Simulation summary

With r2SCAN, we obtain for orthorhombic ordered Cs0.5Na2.5As [Immm] a calculated VBM–CBM gap of 0.3 eV.